| Crystal | Symmetry | System | Method | Remark | Result |
|---|---|---|---|---|---|
| WO3 | Pm-3m | neutral O vacancy (V_O), 32 atoms per supercell | r²SCAN | doubtful: the moment doesn't fit the electron count, so bands are partly filled on this k-mesh | M_tot per cell 0.665 μB; maximum site-projected spin moment 0.147 μB |
| MgZnSi2N4 | P21 | neutral N vacancy (V_N) (site 4 of 4), 32 atoms per supercell | GGA-PBE | - | M_tot per cell 1 μB; maximum site-projected spin moment 0.354 μB |
| C | - | substitutional B dopant (B_C) in a sheet, 12.5% B substitution | GGA-PBEsol | doubtful | M_tot per cell 0.111 μB; maximum site-projected spin moment 0.024 μB |
| BaSrTi2O6 | P4mm | neutral Ti vacancy (V_Ti) (6-fold site), 40 atoms per supercell | GGA-PBE | doubtful: the moment doesn't fit the electron count, so bands are partly filled on this k-mesh | M_tot per cell 2.553 μB; maximum site-projected spin moment 0.335 μB |
| ZnSiN2 | P3m1 | Ge replacing N (Ge_N) (next to 3 Si and 1 Zn), site fraction 1/18 | revPBE | doubtful | M_tot per cell 0.333 μB; maximum site-projected spin moment 0.026 μB |
| ordered Mg0.5Zn0.5O | P3m1 | P replacing O (P_O) (next to 3 Mg and 1 Zn), site fraction 1/18 | PBEsol+U | - | M_tot per cell 0.999 μB; maximum site-projected spin moment 0.318 μB |
| KZnP | P63/mmc | In replacing Zn (In_Zn), biaxial ε_∥ = -1% on (0001), doping level 1/8 | PBE0 | doubtful | M_tot per cell 0.000 μB; maximum site-projected spin moment 0.000 μB |
| ordered MoS0.5Te1.5 | P3m1 | Sb replacing Te (Sb_Te) (site 3 of 3), 8.33% Sb substitution | HSE | doubtful | M_tot per cell 0.000 μB; maximum site-projected spin moment 0.000 μB |
| KNaMg2F6 | P4/mmm | O replacing F (O_F) (2-fold site), 16.7% O substitution | GGA-PBEsol | - | M_tot per cell 1 μB; maximum site-projected spin moment 0.795 μB |
| HfZrSi2O8 | I-4m2 | neutral Si vacancy (V_Si) (site 1 of 2), 36 atoms per supercell | GGA-PBE | - | M_tot per cell 4 μB; maximum site-projected spin moment 0.905 μB |
| HfSnO4 | I41/amd | Sb replacing Hf (Sb_Hf), site fraction 1/4 | r²SCAN | doubtful | M_tot per cell 0.086 μB; maximum site-projected spin moment 0.024 μB |
| Ge3N4 | I-43d | C replacing N (C_N), site fraction 1/16 | r²SCAN | - | M_tot per cell 1 μB; maximum site-projected spin moment 0.463 μB |
| ordered Ge1.5Si1.5N4 | Cc | Al replacing Ge (Al_Ge) (site 1 of 3), site fraction 1/6 | r²SCAN | doubtful | M_tot per cell 0.499 μB; maximum site-projected spin moment 0.087 μB |
| CdZnW2O8 | P2 | N replacing O (N_O) (site 2 of 4), 6.25% N substitution | GGA-PBE | - | M_tot per cell 0.998 μB |
| Cs3ZnBr5 | I4/mcm | Ga replacing Zn (Ga_Zn), site fraction 1/4 | r²SCAN | - | M_tot per cell 1 μB; maximum site-projected spin moment 0.291 μB |
| HAlO2 | Pa-3 | N substituting for O, 1 in 16 | GGA-PBEsol | - | M_tot per cell 1 μB; maximum site-projected spin moment 0.300 μB |
| Ta2O5 | Cmmm | P substituting for O (site 1 of 3), 20% P | vdW-DF-cx | - | M_tot per cell 0.915 μB; maximum site-projected spin moment 0.312 μB |
| ordered InSe0.75S0.25 | P3m1 | neutral In-on-S antisite defect (In_S), 32 atoms per supercell | r²SCAN+D3(BJ) | doubtful: the moment doesn't fit the electron count, so bands are partly filled on this k-mesh | M_tot per cell 0.557 μB; maximum site-projected spin moment 0.095 μB |
| Al2B3N5 | R3m | Si replacing Al (Si_Al) (site 2 of 2), site fraction 1/8 | r²SCAN | doubtful: the moment doesn't fit the electron count, so bands are partly filled on this k-mesh | M_tot per cell 0.624 μB; maximum site-projected spin moment 0.015 μB |
| ordered In0.25Ga0.75S | P3m1 | Cd replacing In (Cd_In), site fraction 1/4 | optB88-vdW | doubtful | M_tot per cell 0.000 μB; maximum site-projected spin moment 0.000 μB |
| ordered W0.75Mo0.25O3 | P4 | N replacing O (N_O) (site 6 of 6), 4.17% N substitution | GGA-PBE | - | M_tot per cell 1 μB; maximum site-projected spin moment 0.695 μB |
| Cd3MgZn2S4Se2 | P3m1 | neutral Zn-on-Se antisite defect (Zn_Se) (next to 1 Mg and 3 Zn), 36 atoms per supercell | GGA-PBE | doubtful | M_tot per cell 0.444 μB; maximum site-projected spin moment 0.040 μB |
| YNbO4 | P2/c | N substituting for O (4-fold site), 12.5% N | GGA-PBE | - | M_tot per cell 1 μB; maximum site-projected spin moment 0.424 μB |
| rhombohedral BiFeO3 | - | Ti replacing Fe (Ti_Fe), site fraction 1/6 | r²SCAN+rVV10 | doubtful: the moment doesn't fit the electron count, so bands are partly filled on this k-mesh | M_tot per cell 4.125 μB; maximum site-projected spin moment 3.752 μB |
| GeAsSe | - | Ga replacing Ge (Ga_Ge) (site 2 of 2) in a sheet, site fraction 1/8 | HSE03 | doubtful | M_tot per cell 1 μB |
| Sn2GeSiO8 | P2/m | neutral Sn vacancy (V_Sn), 48 atoms per supercell | PBE+D3(BJ) | doubtful: the moment doesn't fit the electron count, so bands are partly filled on this k-mesh | M_tot per cell 3.888 μB; maximum site-projected spin moment 0.487 μB |
| YLu2F9 | P-3m1 | neutral F vacancy (V_F) (site 1 of 5), 36 atoms per supercell | GGA-PBEsol | doubtful | M_tot per cell 1.004 μB |
| ordered AlP0.875As0.125 | R3m | neutral Al vacancy (V_Al) (site 5 of 8), 48 atoms per supercell | GGA-PBE | doubtful: the moment doesn't fit the electron count, so bands are partly filled on this k-mesh | M_tot per cell 1.952 μB; maximum site-projected spin moment 0.239 μB |
| InGa3Se2S2 | P3m1 | Ge replacing Ga (Ge_Ga) (next to 1 Ga and 3 S), 8.33% Ge substitution | PBE+D3 | doubtful: the moment doesn't fit the electron count, so bands are partly filled on this k-mesh | M_tot per cell 0.664 μB; maximum site-projected spin moment 0.118 μB |
| ordered Sc0.8In0.2N | I4/mmm | Cd replacing In (Cd_In), site fraction 1/5 | GGA-PBEsol | doubtful | M_tot per cell 0.408 μB; maximum site-projected spin moment 0.058 μB |
| GeSi2O6 | C2 | Al replacing Si (Al_Si), 12.5% Al substitution | GGA-PBEsol | - | M_tot per cell 1 μB; maximum site-projected spin moment 0.154 μB |
| willemite-II Si3N4 | I-43d | O replacing N (O_N), site fraction 1/16 | GGA-PBE | doubtful | M_tot per cell 0.117 μB; maximum site-projected spin moment 0.004 μB |